Computed values

r²SCAN gives Au at the Σ5 (310)/[001] symmetric tilt GB in body-centred cubic Mo (substituting for Mo 2.1 Å from the boundary plane, one solute atom per 0.78 nm²) (remark: this method missed its lab check) an energy of the segregated solute minus that of the solute on a substitutional site in bulk Mo of -0.67 eV.